We ran HSE06+SOC on electrons in Ba₄O₁₅Sn₅Sr (P4/mmm, #123) and found that its absolute Seebeck coefficient S(T = 900 K) at doping level N = 1e+18 cm⁻³ is -434 μV K⁻¹, its absolute Seebeck coefficient S(T = 900 K) at doping level N = 1e+19 cm⁻³ is -240 μV K⁻¹ and its absolute Seebeck coefficient S(T = 900 K) at doping level N = 1e+20 cm⁻³ is -80 μV K⁻¹.